Relaxed structures from a DFT study of Nb on Si's site at the C core of the 90° Shockley partial in SiC (F-43m)

They can include metastable forms and reference structures, such as a clean host or a free molecule. Learned potentials proposed many of the starting structures, and made any amorphous part.

The defect in the dipole's cell (C288NbSi287, net moment 1 μB), relaxed in r2SCAN:
576
Lattice="15.0888 -15.1411 0.0158 16.9147 15.1411 -0.0209 0 0 12.3218" pbc="T T T"
Si 17.462 -12.302 0.019
C 12.051 -10.417 0.01
C 17.404 -10.421 0.024
Si 13.832 -9.78 0.012
C 8.431 -7.882 0.02
C 13.816 -7.882 0.009
C 19.159 -7.871 0.018
Si 20.922 -7.253 0.008
Si 10.224 -7.242 0.011
C 15.643 -5.358 0.007
C 20.932 -5.38 0.007
Si 22.704 -4.785 0.023
Si 6.599 -4.695 0.011
Si 17.433 -4.728 0.004
C 22.756 -2.899 0.024
C 27.846 -2.918 0.008
C 6.524 -2.804 0.005
C 12.194 -2.821 0.001
C 17.54 -2.841 0
Si 2.874 -2.198 0.011
Si 14.031 -2.182 0.008
C 2.616 -0.311 0.032
C 14.293 -0.303 0.006
Si 0.81 0.316 0.005
Si 6.051 0.359 0.016
C 16.278 2.217 -0.001
C 27.265 2.156 0.005
Si 18.08 2.846 -0.006
Si 29.041 2.827 -0.006
Si 12.825 2.901 -0.001
C 18.153 4.736 0.001
C 23.545 4.682 0.029
C 12.867 4.766 0.005
Si 25.345 5.33 0.005
Si 14.63 5.379 0.002
Si 19.949 5.356 0.005
C 9.343 7.241 -0.004
C 14.637 7.256 0.005
C 19.965 7.254 0.002
Si 11.106 7.852 0.019
Si 16.4 7.888 0
Si 21.753 7.888 0.007
C 11.083 9.714 0.047
C 16.363 9.775 -0.004
C 21.73 9.789 -0.004
Si 12.828 10.354 0.006
Si 18.127 10.408 -0.007
C 18.03 12.297 -0.015
Si 14.471 12.905 -0.017
Si 15.602 -7.249 0.055
Si 10.915 0.501 0.137
Si 23.541 2.756 0.066
Si 24.525 -2.324 0.171
C 25.057 -0.5 0.607
Si 8.815 0.504 1.165
C 26.591 -0.494 1.317
C 9.409 -2.732 1.448
C 13.052 -12.936 1.547
C 14.738 -10.407 1.549
C 20.036 -10.371 1.533
C 11.123 -7.886 1.549
C 21.786 -7.884 1.541
C 12.963 -5.35 1.548
C 18.293 -5.368 1.544
C 7.547 -5.297 1.548
Si 20.069 -4.751 1.546
Si 9.364 -4.66 1.509
Si 14.768 -4.72 1.549
C 20.151 -2.868 1.54
C 14.877 -2.83 1.549
Si 16.697 -2.199 1.539
Si 11.337 -2.149 1.527
C 22.172 -0.381 1.489
C 16.937 -0.314 1.526
Si 18.762 0.314 1.498
Si 30.173 0.31 1.511
C 3.265 2.219 1.537
C 13.647 2.225 1.542
C 18.96 2.202 1.528
C 8.45 2.318 1.465
Si 20.793 2.806 1.533
Si 4.986 2.899 1.517
Si 10.202 2.947 1.524
Si 15.425 2.854 1.541
C 15.495 4.74 1.542
C 20.844 4.711 1.543
C 26.241 4.666 1.539
C 10.221 4.795 1.537
Si 6.702 5.4 1.509
Si 11.991 5.382 1.544
Si 17.274 5.37 1.541
C 17.29 7.26 1.541
Si 13.749 7.873 1.547
Si 19.069 7.891 1.54
C 13.715 9.749 1.548
C 19.04 9.787 1.536
Si 15.463 10.394 1.536
Si 20.82 10.43 1.535
C 15.371 12.279 1.524
Si 17.109 12.928 1.524
C 16.887 14.819 1.519
Si 14.814 -12.298 1.551
Si 11.127 -9.804 1.552
Si 16.507 -9.776 1.554
C 16.494 -7.887 1.57
Si 12.921 -7.252 1.551
Si 23.554 -7.294 1.552
Si 7.537 -7.23 1.56
Si 18.266 -7.25 1.55
C 23.545 -5.446 1.559
Si 25.294 -4.838 1.625
C 3.825 -2.815 1.555
Si 21.925 -2.271 1.554
Si 26.966 -2.33 1.555
Si 5.61 -2.147 1.568
C 5.338 -0.26 1.613
C 11.757 -0.297 1.589
Si 3.483 0.336 1.565
Si 13.5 0.336 1.56
Si 26.266 2.727 1.552
Si 22.65 5.329 1.568
C 11.991 7.244 1.556
C 22.662 7.252 1.55
C 25.265 -2.995 1.715
C 24.383 2.108 1.657
Si 23.92 0.232 1.869
C 9.093 -0.277 2.893
Si 8.6 -2.104 3.021
C 29.278 -0.337 3.011
Si 21.34 0.27 3.019
Si 27.401 0.264 2.963
Si 7.582 2.945 3.014
C 7.584 4.799 3.042
C 15.716 -12.929 3.089
Si 17.468 -12.293 3.092
C 12.049 -10.422 3.089
C 17.4 -10.408 3.087
Si 13.832 -9.782 3.088
Si 19.154 -9.764 3.081
C 8.437 -7.883 3.096
C 13.819 -7.886 3.086
C 19.139 -7.891 3.082
Si 15.604 -7.253 3.085
Si 20.903 -7.274 3.08
Si 10.23 -7.229 3.084
C 15.643 -5.362 3.084
C 20.905 -5.417 3.085
C 10.254 -5.301 3.071
Si 22.672 -4.845 3.092
Si 12.077 -4.7 3.087
Si 17.431 -4.732 3.083
Si 6.65 -4.637 3.093
C 22.677 -3.019 3.089
C 27.849 -2.903 3.102
C 12.163 -2.803 3.096
C 17.535 -2.845 3.08
C 6.645 -2.67 3.092
Si 2.866 -2.202 3.089
Si 14.022 -2.184 3.09
Si 19.326 -2.221 3.077
C 2.623 -0.312 3.087
C 14.296 -0.302 3.111
C 19.547 -0.333 3.056
Si 0.823 0.319 3.07
Si 10.865 0.348 3.091
Si 16.105 0.327 3.085
C 11.016 2.239 3.059
C 16.285 2.215 3.078
C 21.657 2.158 3.096
C 27.242 2.163 3.065
C 5.826 2.348 3.068
Si 18.086 2.843 3.073
Si 29.031 2.818 3.06
Si 12.79 2.859 3.076
C 12.846 4.738 3.083
C 18.158 4.737 3.078
C 23.543 4.682 3.129
Si 25.348 5.328 3.087
Si 9.347 5.399 3.073
Si 14.619 5.365 3.082
Si 19.954 5.359 3.082
C 14.629 7.246 3.085
C 9.345 7.252 3.082
C 19.974 7.265 3.08
Si 11.112 7.847 3.102
Si 16.396 7.883 3.081
Si 21.767 7.905 3.085
C 11.093 9.699 3.129
C 16.36 9.77 3.077
C 21.761 9.829 3.075
Si 12.829 10.358 3.094
Si 18.124 10.405 3.074
C 18.025 12.294 3.064
Si 14.466 12.916 3.056
Si 6.016 0.497 3.216
Si 23.531 2.758 3.185
Si 24.358 -2.348 3.267
C 23.845 -0.514 3.732
Si 8.108 0.509 4.251
C 22.306 -0.501 4.404
C 26.734 -0.381 4.547
C 13.037 -12.94 4.622
Si 14.808 -12.303 4.627
C 14.734 -10.411 4.628
C 20.035 -10.368 4.628
Si 11.145 -9.781 4.629
Si 16.505 -9.779 4.621
C 11.133 -7.873 4.622
C 16.491 -7.889 4.601
C 21.789 -7.882 4.617
Si 18.264 -7.254 4.616
Si 23.555 -7.284 4.636
Si 7.536 -7.232 4.635
Si 12.926 -7.246 4.622
C 18.288 -5.375 4.623
C 23.548 -5.429 4.644
C 7.547 -5.301 4.632
C 12.969 -5.35 4.621
Si 20.063 -4.765 4.622
Si 9.361 -4.662 4.623
Si 14.771 -4.721 4.621
C 20.136 -2.891 4.62
C 3.807 -2.833 4.623
C 14.884 -2.834 4.622
C 9.401 -2.734 4.619
Si 21.908 -2.328 4.611
Si 26.961 -2.273 4.632
Si 16.698 -2.2 4.621
Si 5.576 -2.148 4.628
C 16.94 -0.315 4.621
Si 3.421 0.328 4.645
Si 13.436 0.347 4.646
Si 18.743 0.317 4.603
Si 30.152 0.307 4.57
C 3.258 2.219 4.618
C 13.636 2.227 4.62
C 18.948 2.207 4.617
C 8.44 2.319 4.55
Si 20.774 2.82 4.621
Si 26.337 2.806 4.637
Si 4.982 2.904 4.619
Si 10.196 2.901 4.598
Si 15.423 2.85 4.616
C 15.493 4.737 4.621
C 20.837 4.721 4.627
C 26.276 4.711 4.622
C 10.217 4.767 4.609
Si 22.644 5.341 4.648
Si 6.704 5.398 4.592
Si 11.985 5.371 4.626
Si 17.274 5.366 4.619
C 11.989 7.236 4.639
C 17.288 7.257 4.62
C 22.659 7.259 4.629
Si 13.749 7.867 4.627
Si 19.068 7.886 4.62
C 13.717 9.741 4.627
C 19.036 9.78 4.614
Si 15.463 10.395 4.615
Si 20.814 10.42 4.614
C 15.37 12.285 4.602
Si 17.11 12.929 4.601
C 16.888 14.822 4.583
Si 25.304 -4.826 4.683
C 25.28 -2.975 4.739
Si 11.294 -2.151 4.651
C 5.165 -0.286 4.682
C 11.575 -0.267 4.694
C 24.556 2.141 4.741
Si 24.988 0.259 4.954
C 7.826 -0.285 5.962
Si 21.514 0.261 6.049
C 19.16 -7.871 6.148
Si 15.602 -7.249 6.117
C 10.268 -5.328 6.15
Si 8.32 -2.138 6.094
C 19.636 -0.335 6.102
C 29.36 -0.342 6.125
Si 27.567 0.262 6.081
C 21.689 2.159 6.137
C 5.875 2.255 6.145
Si 7.59 2.933 6.102
C 7.58 4.789 6.128
Si 9.346 5.386 6.148
C 18.03 12.297 6.146
Si 14.471 12.905 6.143
C 15.709 -12.932 6.169
Si 17.462 -12.301 6.165
C 12.051 -10.417 6.171
C 17.404 -10.42 6.152
Si 13.832 -9.78 6.168
Si 19.154 -9.748 6.157
C 8.431 -7.882 6.174
C 13.817 -7.882 6.166
Si 20.922 -7.253 6.154
Si 10.225 -7.241 6.158
C 15.643 -5.357 6.164
C 20.932 -5.38 6.165
Si 22.704 -4.785 6.182
Si 6.599 -4.695 6.172
Si 12.086 -4.712 6.161
Si 17.433 -4.728 6.163
C 22.756 -2.899 6.184
C 27.846 -2.918 6.167
C 6.524 -2.804 6.167
C 12.194 -2.821 6.16
C 17.54 -2.841 6.162
Si 2.874 -2.198 6.172
Si 14.031 -2.181 6.157
Si 19.339 -2.217 6.153
C 2.615 -0.311 6.193
C 14.293 -0.302 6.161
Si 0.81 0.316 6.164
Si 16.094 0.33 6.151
Si 6.052 0.359 6.178
C 16.278 2.217 6.158
C 27.266 2.156 6.166
C 11.072 2.347 6.154
Si 18.08 2.846 6.155
Si 23.541 2.757 6.226
Si 29.041 2.827 6.154
Si 12.825 2.901 6.161
C 18.153 4.736 6.161
C 23.545 4.682 6.189
C 12.867 4.766 6.166
Si 25.345 5.331 6.164
Si 14.63 5.379 6.163
Si 19.949 5.356 6.165
C 9.343 7.241 6.158
C 14.637 7.256 6.167
C 19.965 7.254 6.163
Si 11.106 7.852 6.18
Si 16.4 7.888 6.161
Si 21.753 7.888 6.167
C 11.083 9.714 6.208
C 16.363 9.775 6.157
C 21.73 9.789 6.157
Si 12.829 10.354 6.166
Si 18.127 10.408 6.154
Si 24.525 -2.324 6.331
Si 10.915 0.501 6.299
C 25.058 -0.501 6.767
Si 8.815 0.504 7.327
C 26.591 -0.497 7.476
C 16.559 -7.934 7.558
C 9.41 -2.733 7.61
C 22.175 -0.379 7.65
C 8.45 2.318 7.627
C 13.049 -12.941 7.707
Si 14.811 -12.306 7.71
C 14.735 -10.413 7.708
C 20.031 -10.367 7.691
Si 11.119 -9.812 7.71
Si 16.515 -9.808 7.685
C 11.103 -7.893 7.696
C 21.779 -7.882 7.698
Si 12.892 -7.254 7.698
Si 23.55 -7.293 7.711
Si 7.539 -7.231 7.719
Si 18.298 -7.244 7.682
C 12.964 -5.353 7.709
C 18.299 -5.363 7.702
C 23.544 -5.446 7.719
C 7.548 -5.298 7.708
Si 9.366 -4.661 7.669
Si 14.761 -4.696 7.697
Si 20.075 -4.747 7.704
C 20.156 -2.864 7.7
C 3.825 -2.814 7.716
C 14.878 -2.81 7.697
Si 21.929 -2.269 7.714
Si 26.966 -2.332 7.715
Si 11.339 -2.15 7.688
Si 16.701 -2.19 7.698
Si 5.61 -2.146 7.729
C 16.939 -0.307 7.686
Si 3.482 0.339 7.725
Si 13.502 0.334 7.719
Si 18.764 0.318 7.659
Si 30.172 0.306 7.671
C 3.261 2.225 7.694
C 13.648 2.224 7.702
C 18.962 2.205 7.689
Si 26.263 2.723 7.713
Si 20.794 2.807 7.694
Si 4.983 2.901 7.677
Si 10.201 2.947 7.686
Si 15.426 2.853 7.701
C 15.496 4.74 7.703
C 20.845 4.712 7.703
C 26.235 4.662 7.699
C 10.221 4.795 7.699
Si 22.651 5.329 7.728
Si 6.699 5.401 7.668
Si 11.99 5.381 7.705
Si 17.275 5.37 7.701
C 11.99 7.244 7.718
C 17.29 7.261 7.702
C 22.663 7.253 7.71
Si 13.749 7.873 7.708
Si 19.07 7.891 7.701
C 13.714 9.749 7.709
C 19.04 9.787 7.697
Si 15.463 10.394 7.697
Si 20.82 10.43 7.696
C 15.371 12.279 7.684
Si 17.109 12.927 7.684
C 16.886 14.818 7.679
Si 25.294 -4.839 7.786
C 5.337 -0.258 7.774
C 11.759 -0.298 7.75
C 24.381 2.107 7.817
C 25.265 -2.996 7.875
Si 23.921 0.233 8.029
C 9.093 -0.277 9.054
Si 27.396 0.257 9.124
C 15.714 -12.931 9.25
C 12.024 -10.453 9.25
C 17.394 -10.404 9.248
Si 13.8 -9.824 9.249
Si 19.151 -9.762 9.242
C 13.675 -7.951 9.248
C 19.13 -7.887 9.243
Nb 15.63 -7.28 9.245
Si 20.901 -7.271 9.241
Si 10.226 -7.233 9.245
C 20.907 -5.414 9.246
C 10.255 -5.305 9.232
C 15.663 -5.214 9.243
Si 12.079 -4.703 9.248
Si 17.46 -4.689 9.244
C 17.557 -2.814 9.241
Si 2.867 -2.201 9.25
Si 19.339 -2.205 9.238
Si 8.602 -2.104 9.182
C 2.623 -0.31 9.248
C 19.555 -0.323 9.217
C 29.277 -0.34 9.172
Si 0.822 0.318 9.231
Si 16.106 0.33 9.246
Si 21.345 0.275 9.18
C 11.016 2.238 9.221
C 16.286 2.217 9.239
C 27.232 2.151 9.225
C 5.823 2.351 9.229
Si 18.087 2.844 9.234
Si 29.018 2.8 9.221
Si 7.579 2.946 9.175
Si 12.791 2.857 9.237
C 12.847 4.737 9.244
C 18.159 4.738 9.239
C 7.58 4.801 9.203
Si 25.346 5.326 9.247
Si 9.344 5.399 9.234
Si 14.619 5.364 9.243
Si 19.956 5.36 9.243
C 14.629 7.245 9.246
C 9.34 7.252 9.243
C 19.975 7.265 9.241
Si 16.396 7.883 9.242
Si 21.769 7.905 9.246
C 16.36 9.77 9.238
C 21.762 9.829 9.236
Si 18.124 10.405 9.235
C 18.025 12.294 9.225
Si 14.465 12.914 9.217
Si 17.465 -12.294 9.253
C 8.434 -7.886 9.257
Si 22.673 -4.844 9.253
Si 6.651 -4.638 9.254
C 22.679 -3.018 9.25
C 27.848 -2.905 9.263
C 12.167 -2.805 9.257
C 6.646 -2.67 9.253
Si 14.025 -2.182 9.251
C 14.299 -0.3 9.272
Si 10.867 0.347 9.252
C 21.66 2.161 9.257
Si 23.53 2.758 9.346
C 23.542 4.682 9.289
Si 11.109 7.847 9.263
C 11.092 9.699 9.29
Si 12.828 10.357 9.255
Si 24.36 -2.348 9.428
Si 6.015 0.499 9.376
C 23.848 -0.514 9.891
Si 8.108 0.51 10.411
C 22.308 -0.5 10.565
C 26.733 -0.384 10.711
Si 30.151 0.304 10.732
C 8.439 2.32 10.71
C 16.888 14.821 10.745
C 13.034 -12.945 10.783
Si 14.805 -12.311 10.79
C 14.731 -10.418 10.791
C 20.029 -10.364 10.791
Si 11.137 -9.789 10.793
Si 16.513 -9.812 10.812
C 11.112 -7.88 10.797
C 21.781 -7.88 10.782
Si 23.55 -7.283 10.798
Si 7.538 -7.233 10.798
Si 12.897 -7.249 10.797
Si 18.293 -7.249 10.805
C 12.969 -5.353 10.782
C 18.293 -5.37 10.786
C 23.546 -5.429 10.806
C 7.548 -5.302 10.794
Si 20.068 -4.761 10.785
Si 25.303 -4.827 10.845
Si 9.363 -4.664 10.784
Si 14.765 -4.698 10.794
C 20.141 -2.888 10.782
C 3.807 -2.833 10.784
C 14.885 -2.815 10.795
C 9.403 -2.735 10.78
Si 21.911 -2.326 10.773
Si 26.96 -2.275 10.794
Si 11.296 -2.152 10.811
Si 16.703 -2.191 10.783
Si 5.575 -2.147 10.789
C 5.164 -0.284 10.842
C 16.942 -0.308 10.783
Si 3.419 0.33 10.807
Si 13.438 0.345 10.808
Si 18.745 0.321 10.763
C 3.255 2.225 10.784
C 13.637 2.226 10.781
C 18.95 2.21 10.778
Si 20.775 2.822 10.782
Si 26.333 2.802 10.798
Si 4.979 2.907 10.781
Si 10.195 2.901 10.759
Si 15.424 2.85 10.778
C 15.493 4.737 10.782
C 20.838 4.722 10.788
C 26.27 4.706 10.784
C 10.216 4.767 10.769
Si 22.644 5.341 10.81
Si 6.7 5.4 10.754
Si 11.985 5.371 10.787
Si 17.275 5.367 10.78
C 11.988 7.236 10.799
C 17.289 7.257 10.781
C 22.66 7.259 10.791
Si 13.748 7.867 10.788
Si 19.069 7.886 10.781
C 13.717 9.741 10.789
C 19.036 9.78 10.774
Si 15.462 10.395 10.777
Si 20.814 10.421 10.775
C 15.369 12.285 10.763
Si 17.11 12.929 10.763
C 16.554 -7.939 10.934
C 25.279 -2.976 10.901
C 11.577 -0.268 10.855
C 24.553 2.139 10.903
Si 24.988 0.257 11.116
C 7.826 -0.284 12.121
Si 21.514 0.261 12.209
Si 27.566 0.261 12.243
C 15.709 -12.933 12.333
Si 19.154 -9.748 12.329
C 10.268 -5.328 12.313
Si 12.086 -4.712 12.324
Si 19.339 -2.217 12.313
Si 8.32 -2.138 12.254
C 19.635 -0.335 12.263
C 29.36 -0.342 12.288
Si 16.094 0.33 12.313
C 21.689 2.159 12.299
C 5.875 2.255 12.305
C 11.072 2.346 12.314
Si 7.589 2.933 12.262
C 7.58 4.789 12.288
Si 9.346 5.387 12.308
